First-principles data

Calculations on BH₃ adsorbed on α-cristobalite SiO₂(101) with 2.4 –OSi(CH3)3 and 2.4 –OH per nm² (coverage 0.61 per nm², intact) with r2SCAN+rVV10 (remark: distant slab atoms move, so it may depend on the cell's size; one of several forms of this termination; at best metastable, as a reacted form is lower in r2SCAN+rVV10) yield an E_def(surface) of 0.22 eV, a distortion energy of the adsorbate, E_dist,ads of 0.47 eV, an interaction term of the adsorption energy, with adsorbate and surface in their deformed geometries of -1.51 eV, an adsorption energy contribution from nonlocal vdW correlation of -0.18 eV, a change in zero-point energy upon adsorption of 0.15 eV and a maximum harmonic frequency of the adsorbate of 2593 1/cm.